formula & case & method & remark & result \\
\hline
isolated Rb⁰–Pb⁰ atom pair & lowest electronic state found, spin-unrestricted & scalar-relativistic r2SCAN & - & net number of unpaired electrons at 0.35 Å 1; net number of unpaired electrons at 0.4 Å 3; net number of unpaired electrons at 0.45 Å 5; net number of unpaired electrons at 0.5 Å 5; net number of unpaired electrons at 0.6 Å 5; net number of unpaired electrons at 0.7 Å 1 \\
isolated H⁰–Zn⁰ atom pair & lowest electronic state found, spin-unrestricted & scalar-relativistic r2SCAN & - & net number of unpaired electrons at 1.2 Å 1; net number of unpaired electrons at 1.3 Å 1; net number of unpaired electrons at 1.4 Å 1 \\
isolated Ti⁰–Lu⁰ atom pair & lowest electronic state found, spin-unrestricted & scalar-relativistic PBE0 & unlike r2SCAN's & net number of unpaired electrons at 1.8 Å 1; net number of unpaired electrons at 2 Å 1 \\
isolated Ti⁰–Zr⁰ atom pair & lowest electronic state found, spin-unrestricted & scalar-relativistic ωB97M-V & unlike r2SCAN's & net number of unpaired electrons at 0.3 Å 0.00; net number of unpaired electrons at 1.2 Å 2; net number of unpaired electrons at 1.3 Å 2; net number of unpaired electrons at 1.4 Å 2; net number of unpaired electrons at 1.5 Å 2; net number of unpaired electrons at 1.6 Å 2 \\
isolated B⁰–Ar⁰ atom pair & lowest electronic state found, spin-unrestricted & scalar-relativistic r2SCAN & - & net number of unpaired electrons at 1.3 Å 1; net number of unpaired electrons at 1.4 Å 1; net number of unpaired electrons at 1.5 Å 1; net number of unpaired electrons at 1.6 Å 1; net number of unpaired electrons at 1.8 Å 1; net number of unpaired electrons at 2 Å 1 \\
an isolated pair of neutral Ne and Pt atoms & lowest electronic state found, spin-unrestricted & scalar-relativistic r2SCAN & - & net number of unpaired electrons at 1.4 Å 0.00; net number of unpaired electrons at 1.5 Å 0.00; net number of unpaired electrons at 1.6 Å 0.00; net number of unpaired electrons at 1.8 Å 0.00; net number of unpaired electrons at 2 Å 2; net number of unpaired electrons at 2.2 Å 2 \\
an isolated pair of neutral Ar and Te atoms & lowest electronic state found, spin-unrestricted & scalar-relativistic r2SCAN & - & net number of unpaired electrons at 1.2 Å 0.00; net number of unpaired electrons at 1.3 Å 0.00; net number of unpaired electrons at 1.4 Å 0.00; net number of unpaired electrons at 1.5 Å 0.00; net number of unpaired electrons at 1.6 Å 0.00; net number of unpaired electrons at 1.8 Å 0.00 \\
an isolated pair of neutral Tc and Te atoms & lowest electronic state found, spin-unrestricted & scalar-relativistic CCSD(T) & unlike r2SCAN's & net number of unpaired electrons at 1.8 Å 1 \\
isolated Mg⁰–Ca⁰ atom pair & lowest electronic state found, spin-unrestricted & scalar-relativistic CCSD(T) & unlike r2SCAN's & net number of unpaired electrons at 2.2 Å 2 \\
isolated Ti⁰–Pd⁰ atom pair & lowest electronic state found, spin-unrestricted & scalar-relativistic Hartree-Fock & unlike r2SCAN's & net number of unpaired electrons at 0.45 Å 2; net number of unpaired electrons at 0.5 Å 4; net number of unpaired electrons at 0.6 Å 4 \\
isolated Be⁰–Cr⁰ atom pair & lowest electronic state found, spin-unrestricted & scalar-relativistic r2SCAN & spin-contaminated, so the true ground state's may differ & net number of unpaired electrons at 1.1 Å 2; net number of unpaired electrons at 1.3 Å 4; net number of unpaired electrons at 1.4 Å 4; net number of unpaired electrons at 1.5 Å 4; net number of unpaired electrons at 1.6 Å 4 \\
isolated Rh⁰–Te⁰ atom pair & lowest electronic state found, spin-unrestricted & scalar-relativistic ωB97M-V & unlike r2SCAN's & net number of unpaired electrons at 0.5 Å 3; net number of unpaired electrons at 1.5 Å 3 \\
an isolated pair of neutral Rh and Ba atoms & lowest electronic state found, spin-unrestricted & scalar-relativistic r2SCAN & - & net number of unpaired electrons at 0.35 Å 1; net number of unpaired electrons at 0.4 Å 1; net number of unpaired electrons at 0.45 Å 1; net number of unpaired electrons at 0.5 Å 1; net number of unpaired electrons at 0.6 Å 3; net number of unpaired electrons at 0.7 Å 3 \\
isolated Hg⁰–Bi⁰ atom pair & lowest electronic state found, spin-unrestricted & scalar-relativistic PBE0 & unlike r2SCAN's & net number of unpaired electrons at 2.4 Å 1 \\
an isolated pair of neutral Ta and Ir atoms & lowest electronic state found, spin-unrestricted & scalar-relativistic r2SCAN & - & net number of unpaired electrons at 0.45 Å 2; net number of unpaired electrons at 0.5 Å 0.00; net number of unpaired electrons at 0.6 Å 2; net number of unpaired electrons at 0.7 Å 4; net number of unpaired electrons at 1 Å 2; net number of unpaired electrons at 1.1 Å 2 \\
isolated C⁰–Sb⁰ atom pair & lowest electronic state found, spin-unrestricted & scalar-relativistic r2SCAN & - & net number of unpaired electrons at 0.2 Å 1; net number of unpaired electrons at 0.25 Å 1; net number of unpaired electrons at 0.3 Å 1; net number of unpaired electrons at 0.35 Å 1; net number of unpaired electrons at 0.4 Å 1; net number of unpaired electrons at 0.45 Å 1 \\
isolated Kr⁰–Nb⁰ atom pair & lowest electronic state found, spin-unrestricted & scalar-relativistic r2SCAN & - & net number of unpaired electrons at 0.3 Å 3; net number of unpaired electrons at 0.35 Å 1; net number of unpaired electrons at 0.4 Å 1; net number of unpaired electrons at 0.45 Å 1; net number of unpaired electrons at 0.5 Å 3; net number of unpaired electrons at 0.6 Å 3 \\
an isolated pair of neutral Kr and Ba atoms & lowest electronic state found, spin-unrestricted & scalar-relativistic PBE0 & unlike r2SCAN's & net number of unpaired electrons at 1.3 Å 2; net number of unpaired electrons at 1.6 Å 0.00 \\
isolated Sn⁰–W⁰ atom pair & lowest electronic state found, spin-unrestricted & scalar-relativistic MP2 & unlike r2SCAN's & net number of unpaired electrons at 1.2 Å 0.00; net number of unpaired electrons at 1.6 Å 2; net number of unpaired electrons at 2.2 Å 2 \\
isolated Li⁰–Tc⁰ atom pair & lowest electronic state found, spin-unrestricted & scalar-relativistic MP2 & unlike r2SCAN's & net number of unpaired electrons at 0.1 Å 0.00; net number of unpaired electrons at 0.125 Å 0.00; net number of unpaired electrons at 0.15 Å 0.00; net number of unpaired electrons at 0.2 Å 0.00 \\
isolated Ne⁰–Na⁰ atom pair & lowest electronic state found, spin-unrestricted & scalar-relativistic r2SCAN & - & net number of unpaired electrons at 2.4 Å 1; net number of unpaired electrons at 2.6 Å 1; net number of unpaired electrons at 2.8 Å 1 \\
isolated Ag⁰–W⁰ atom pair & lowest electronic state found, spin-unrestricted & scalar-relativistic r2SCAN & - & net number of unpaired electrons at 1.1 Å 3; net number of unpaired electrons at 1.2 Å 3; net number of unpaired electrons at 1.3 Å 3; net number of unpaired electrons at 1.4 Å 5; net number of unpaired electrons at 1.5 Å 5; net number of unpaired electrons at 1.6 Å 5 \\
isolated F⁰–Na⁰ atom pair & lowest electronic state found, spin-unrestricted & scalar-relativistic Hartree-Fock & unlike r2SCAN's & net number of unpaired electrons at 0.125 Å 2; net number of unpaired electrons at 0.35 Å 4; net number of unpaired electrons at 0.4 Å 2; net number of unpaired electrons at 0.45 Å 2; net number of unpaired electrons at 0.5 Å 2 \\
isolated Na⁰–La⁰ atom pair & lowest electronic state found, spin-unrestricted & scalar-relativistic r2SCAN & spin-contaminated, so the true ground state's may differ & net number of unpaired electrons at 1.2 Å 2; net number of unpaired electrons at 1.4 Å 2; net number of unpaired electrons at 1.5 Å 2; net number of unpaired electrons at 1.6 Å 2; net number of unpaired electrons at 2.4 Å 2; net number of unpaired electrons at 2.6 Å 2 \\